First-principles data

Molybdenum incorporated on the silicon sublattice (Mo_Si) in 4H-CSi (4H polytype, quasi-cubic Si site, charge q = 0, spin moment 2 μB) was studied in PBEsol (partly with r2SCAN force constants) + T-matrix (remark: not checked against measurements; leaves out scattering by the defect's spin or reorientation; from a small supercell, whose images affect the defect strongly), where its resonance frequency for phonon scattering equals 3.2 THz.